When a Ga atom (bonded to 4 O; 3.11 Å from the defect) at an O vacancy holding two H (charge 0; as two H on metals; the missing O was bonded to 2 In and 2 Zn; nearest metals In at 2.0 Å, Zn at 2.2 Å, In at 2.3 Å, Zn at 2.5 Å and Zn at 3.5 Å) in a-InGaZnO₄ at a low density of 5.53 g/cm³ is calculated with HSE06 on r2SCAN geometries (remark: such values missed their lab check; a learned potential made the glass), the ⁷¹Ga quadrupole coupling C_Q (eQV_zz/h) is 20.8 MHz.
When a free-standing (110) slab of tetragonal (P42/nmc) HfO₂ with 2 cation layers (reference cell for hkl: 3.6 × 3.6 × 5.2 Å, adsorbate loading per face: 2 H₂O per 26 Å²) is calculated with LDA on r2SCAN+rVV10 geometries (remark: the same calculation in r2SCAN+rVV10 missed its lab check), the surface energy σ (mean of both faces, relative to the crystal and free H2O at 0 K) is -0.7 J/m^2.
We ran r2SCAN+rVV10 on MeOH adsorbed on 4H-SiC(0001), with one H on each top Si atom (associative (non-dissociative) adsorption at 1.02 nm⁻²) (remark: not checked against measurements) and found that its adsorption energy, negative when adsorption is favourable is -0.17 eV.
When the reaction BCl3(g) → BCl2* + Cl* (dissociative adsorption) at two neighbouring rebonded atoms at a step's foot (bare Si and bare Si) on otherwise H-covered Si(001)-(2×1) with SB steps (rebonded) (lateral cell area of 4.73 nm²) is calculated with HSE06-D3(BJ)//r2SCAN+rVV10 (remark: not checked against measurements), the ΔE_rxn from the separated reactants to the product is -2.76 eV.
When r-TiO₂ (rutile phase) ((100) film strained 50% of the way to the lattice of IrO2, space group Pnn2, the ideal rutile cell's axes) is calculated with PBEsol on r2SCAN+rVV10 geometries (remark: not checked against measurements; functionals give different space groups), the mean Born effective charge Z*_aa of Ti is 6.38 e, the mean Ti BEC along b is 6.34 e, the Born effective charge along c averaged over all Ti ions is 7.09 e, the mean Born effective charge Z*_aa of O is -3.19 e, the mean O BEC along b is -3.17 e and the Born effective charge along c averaged over all O ions is -3.55 e.
When dissociative electron ionisation of an isolated AsH₂Cl molecule giving neutral AsH₂, Cl⁺ and 2 outgoing electrons is calculated with CCSD(T)//ωB97X-D3(BJ) (remark: not checked against measurements), the thermochemical threshold at 0 K is 15.97 eV.
When a substitutional molybdenum impurity at the gallium site (Mo_Ga) in alpha-GaN (charge state +1, 2 unpaired electrons, free-carrier scattering neglected, directionally averaged) is calculated with PBEsol (partly with r2SCAN force constants) + T-matrix and Boltzmann transport (remark: the same calculation in r2SCAN missed its lab check on dopants that give free carriers; the defect's scattering is probably a little low; leaves out scattering by the defect's spin or reorientation; from a small supercell, whose images affect the defect strongly), the critical defect density n_c for a 10% loss of lattice thermal conductivity (LTC) at 300 K is 1e+19 cm⁻³ and the critical defect density n_c for a 50% loss of lattice thermal conductivity (LTC) at 300 K is 1.5e+20 cm⁻³.
When gaseous HfF(NH3)⁺ (cation of: amminefluorohafnium) is calculated with ωB97M-V//ωB97X-D3(BJ) (remark: spin-contaminated), the ground-state multiplicity is 1.
We ran rev-vdW-DF2 on the reaction MoH2(EtCp)2* + O* → MoH2(cyclo[C(CHCH3)CHCHCHCH])(EtCp)* + OH* on Mo(110) and found that its C–H distance in the transition state, breaking bond is 1.52 Å, its r(H···O) of the newly forming bond in the transition structure is 1.17 Å, its imaginary frequency of the transition state (magnitude, rigid slab) is 1106 cm⁻¹, its transition-state net Bader charge of the adsorbate is -2.36 e and its zero-point energy contribution to the forward activation barrier is -0.13 eV.
When one Al adatom at the triangular-microfaceted B step of the Co(0001) surface is calculated with RPBE, the energy at the lower step edge relative to the terrace is -0.572 eV.
When the loss of one H atom from adsorbed CH₃NHCHCH₂ to the Ru(0001) surface, leaving CH₃NHCCH₂* and H* is calculated with harmonic transition-state theory on optB88-vdW//rev-vdW-DF2 (remark: the same calculation in rev-vdW-DF2 missed its lab check on barriers), the log10 k_fwd (s⁻¹) at 200 °C is 10.5, the log10 k_fwd (s⁻¹) at 300 °C is 11.0, the log10 k_fwd (s⁻¹) at 400 °C is 11.4, the common logarithm of the rate constant of the back reaction in s⁻¹ per site, at 300 °C and unit coverages is 7.3 and the log10 of the reactive sticking coefficient at 300 °C is 0.0.
We ran PBEsol on wurtzite-structure AlN containing 33.3 at.% calcium and 16.7 at.% tantalum relative to total cations (no applied stress, one SQS realization with cell contents Al₂₄Ca₁₆Ta₈N₄₈) (remark: the same calculation in r2SCAN+rVV10 missed its lab check) and found that its optical dielectric constant normal to the c-axis is 5.85 and its ε_∞,∥ is 6.17.
When a substitutional hafnium impurity at the tantalum site (Hf_Ta) in B-O₅Ta₂ (at the chemical-potential limit giving the lowest formation energy, Δμ(Hf) = -9.21 eV, Δμ(Ta) = -8.07 eV (elemental references)) is calculated with r2SCAN with HSE06 band edges (remark: not checked against measurements), the formation energy in the +1 charge state with the Fermi level at the valence band maximum is 1.47 eV, the formation energy in the -1 charge state with the Fermi level at the valence band maximum is 3.00 eV and the formation energy ΔE_f with the Fermi level at the center of the bandgap is 0.63 eV.
We ran PBE0-D3(BJ) on gaseous Zr(CF3)(OMe)3 and found that its dipole moment is 5.26 D, its energy of the highest occupied molecular orbital is -7.62 eV, its calculated frontier orbital energy gap is 7.07 eV, its zero point energy is 360.2 kJ/mol, its S° at T = 298 K is 554 J/(mol K) and its harmonic wavenumber of the most intense infrared absorption is 1202 cm⁻¹.
We ran HSE06 on r2SCAN geometries on an O atom (bonded to 3 In and 1 Zn; to 2 In and 1 Zn without the defect; 3.71 Å from the defect) at an O vacancy (charge 0; the missing O was bonded to 4 In; nearest metals In at 2.1 Å, In at 2.2 Å, In at 2.6 Å, In at 2.7 Å and Zn at 3.3 Å) in amorphous In-Zn oxide (In:Zn = 5:1) (remark: such values missed their lab check; a learned potential made the glass; the structure isn't a minimum in HSE06) and found that its ¹⁷O C_Q is 3.33 MHz.
When the reaction [C2H5O]* + Hf(NMe2)4 → NMe2* + [C2H5O]Hf(NMe2)3 (Hf(NMe2)4 = tetrakis(dimethylamido)hafnium) at a full inhibitor layer of ethanol (bound by EtOH + OH* → C2H5O* + H2O; 5.4 per nm²) on amorphous Al₂O₃ surface bearing 7.2 OH groups per nm² (surface cell area 1.11 nm², p = 10 Pa) is calculated with transition-state theory on HSE06-D3(BJ)//r2SCAN+rVV10 (remark: not checked against measurements; from a constrained structure, not a true saddle; one patch of a glass that a learned potential made; the products lie above the transition state; the slab has a lower form; with estimated vibrations), the Arrhenius activation energy of the surface reaction starting from the adsorbed state at 250 °C is 1.21 eV, the log10 of the first-order rate constant for reaction of the adsorbed species, in s⁻¹, at 250 °C is -1.8 and the log10 of the reactive sticking probability at 250 °C is -14.3.
We ran HSE06 on an interstitial gold atom (Auᵢ) in beta-N₄Si₃ (ground-state configuration in each charge state) (remark: the supercell may bias an open shell's anisotropy; not checked against measurements) and found that its slope of the defect formation energy versus biaxial strain in the (001) plane (tensile positive) for charge state 0 is -181 meV/% and its strain derivative of the defect formation energy under uniaxial tension along [100], charge state 0 is -52 meV/%.
When Mn_6 cluster on monolayer WSe₂ (non-reacted adsorption configuration) is calculated with HSE06+D3(BJ)//r2SCAN+rVV10 (remark: the same calculation in r2SCAN+rVV10 missed its lab check; the program warned about an electronic state; the flat form isn't level), the energy of the heaped or upright form less the flat-lying form is 0.04 eV.
We ran PBEsol + Landauer transport on (110)-twinned MnP-type NiSi with Ni replaced by Al at the twin boundary (boundary loaded with 1.47 solute atoms per nm²) (remark: the same calculation in r2SCAN missed its lab check on pure metals' clean boundaries; may not be converged) and found that its added area-specific resistance vs. the undoped boundary is 0.010 fΩ m², its specific resistance is 1.15 fΩ m², its electron reflection coefficient R (mean) is 41.6 % and its Landauer conductance per unit cross-sectional area is 0.3605 ×10¹⁵ S/m².
We ran r2SCAN + transition-state theory with a kT/h prefactor on a Si dangling bond backed by two Si and one Ge near the interface of the HfO₂/SiO₂ stack on Si₀.₇₅Ge₀.₂₅(001) strained to Si (0.4 Å into the Si0.75Ge0.25 from interface 1, the upper (001) face of Si0.75Ge0.25 against SiO2, total charge +1, reaction: Si-H + H in a bond of the channel → bare Si + H2) (remark: one path at one site in one model; the same calculation in HSE06 missed its lab check) and found that its log10 of the ZPE-corrected reverse rate constant in s⁻¹ at 125 °C is 4.9 and its log10 of the ZPE-corrected reverse rate constant in s⁻¹ at 400 °C is 8.4.
We ran r2SCAN ΔSCF on r2SCAN+rVV10 geometries on a Si atom (in C4H12NSi; bonded to 2 C and N, and to N of the surface) of reacted SiMe3(NMe2) (split into C4H12NSi (on Al and N) and CH3 (on Al)) on bare AlN (101̄0) substrate (at a coverage of 1.08/nm²) (remark: not checked against measurements; other products may be lower) and found that its Si 2p3/2 core-level shift (CLS) referenced to Si with one N and 3 C neighbors in the free SiMe3(NMe2) molecule is 0.44 eV, its initial-state part of the Si 2p3/2 shift (relative to Si bonded to N and 3 C in gaseous SiMe3(NMe2)) is 1.68 eV and its final-state (screening) part of the Si 2p3/2 shift (relative to Si bonded to N and 3 C in gaseous SiMe3(NMe2)) is -1.24 eV.
We ran optB88-vdW on rev-vdW-DF2 geometries on an ordered monolayer of the phosphonic acid C11H23O3P (R-PO(OH)2 → RPO3H* + ½ H2, R = undec-10-enyl) on Cu(111) (clean surface) (Γ = 3.64 molecules nm⁻², 1/cell) (remark: this kind of calculation missed its lab check; such changes were mostly too negative; noisy by about 0.05 eV) and found that its work function difference (coated minus uncoated) is -0.69 eV.
When an O atom (bonded to 1 Ga and 3 Zn; 3.93 Å from the defect) at interstitial H (charge +1; as a hydroxyl; nearest metals In at 2.5 Å, Zn at 2.5 Å, Zn at 2.5 Å, Zn at 2.7 Å and In at 2.8 Å) in amorphous In-Ga-Zn oxide (In:Ga:Zn = 1:1:4) is calculated with HSE06 on r2SCAN geometries (remark: such values missed their lab check; a learned potential made the glass; includes a lasting rearrangement of the glass), the ¹⁷O C_Q is -2.67 MHz.
When CaAuSn (Imm2) (r2SCAN structure, axes a < b < c) is calculated with LAK, the ballistic conductance per unit area across the (111) plane is 0.280 ×10¹⁵ S/m².
We ran ωB97M-V//PBE0-D3(BJ) on the gas-phase reaction ZnH(NMe2) → Zn + HNMe2 (remark: not checked against measurements; spin-contaminated) and found that its ΔH‡ (298 K), one step is 252.5 kJ/mol, its activation Gibbs energy ΔG‡ at 298 K and 1 bar for a single step is 251 kJ/mol, its activation Gibbs energy ΔG‡ at 500 K and 1 bar for a single step is 250 kJ/mol and its activation Gibbs energy ΔG‡ at 700 K and 1 bar for a single step is 250 kJ/mol.
We ran RPBE-D3//r2SCAN+rVV10 on ZrCl₄ on pristine cubic (bixbyite) In₂O₃(111) (associative (non-dissociative) adsorption at 0.56 nm⁻²) (remark: not checked against measurements; partly dissociated, with a bond stretched by over 18%; at best metastable, as a reacted form is lower in r2SCAN+rVV10) and found that its adsorption energy, negative when adsorption is favourable is -2.32 eV.
When gaseous BF2I (name: difluoroiodoborane) is calculated with ωB97M-V without VV10//ωB97X-D3(BJ), the μ is 0.45 D.
When gaseous WCp⁻ (triplet, anion of: (cyclopentadienyl)tungsten) is calculated with ωB97M-V//ωB97X-D3(BJ) (remark: a ground state's spin is unsure), the electronic energy of the S = 2 state relative to the S = 1 state is -0.01 eV and the electronic energy of the septet relative to the triplet is 0.06 eV.
When the stepwise complex formation equilibrium [AuCl₃(H₂O)] + Cl⁻ ⇌ [AuCl₄]⁻ + H₂O in aqueous medium is calculated with ωB97M-V/SMD//B3LYP-D4 with 12 explicit outer waters (remark: this method missed its lab check; the method's mean absolute error on like measurements is 1.8 log units), the common logarithm of the equilibrium binding constant at 25 °C is 5.6 and the standard reaction Gibbs energy at 25 °C is -32.1 kJ/mol.
When wurtzite AlN with Ca on 12.5% of the cation sites and Ge on 12.5% of the cation sites (stress-free, one quasi-random Al36Ca6Ge6N48 cell, single domain) is calculated with LDA (remark: not checked against measurements), the piezoelectric coefficient e33 is 1.49 C/m2, the piezoelectric coefficient e31 is -0.59 C/m2, the piezoelectric coefficient e15 is -0.41 C/m2 and the piezoelectric stress constant e31,f of a clamped thin film is -1.13 C/m2.
When an isolated system of one neutral nickel atom and one neutral ruthenium atom (CM-frame energies, classical scattering off the repulsive wall of the lowest electronic state found) is calculated with scalar-relativistic PBE0 (remark: not checked against measurements), the σ_m at 100 eV is 3.74 Å², the σ_m at 300 eV is 2.41 Å², the σ_m at 1000 eV is 1.38 Å² and the σ_m at 3000 eV is 0.752 Å².
When the aqueous cleavage of the Si-Sn bond of SiH2(OH)-SnH3 (a cluster model of SiGeSn) by OH⁻ (3 further explicit waters, etchant at 1 mol/L, associative path) is calculated with DLPNO-CCSD(T)/CBS//B3LYP-D4 plus ωB97M-V/SMD solvation (remark: this method missed its lab check), the free energy of the pre-reaction complex with respect to the isolated reactants at 25 °C is -18.3 kJ/mol, the Gibbs energy of activation for TS1 measured from the separated reactants (Si-O formation and H transfer, 25 °C) is 41.5 kJ/mol, the relative free energy ΔG of the adduct IM1 at 25 °C (separated reactants taken as zero) is 13.9 kJ/mol, the ΔG_TS2 relative to the free reactants (Si-Sn breaking, T = 25 °C) is 21.7 kJ/mol, the G_rel of intermediate 2 after bond scission and attachment of a new group to the center (25 °C, reference: separated reactants) is -63.6 kJ/mol and the free energy of the H-transfer transition state TS3 relative to the isolated reactants at 25 °C is -22.8 kJ/mol.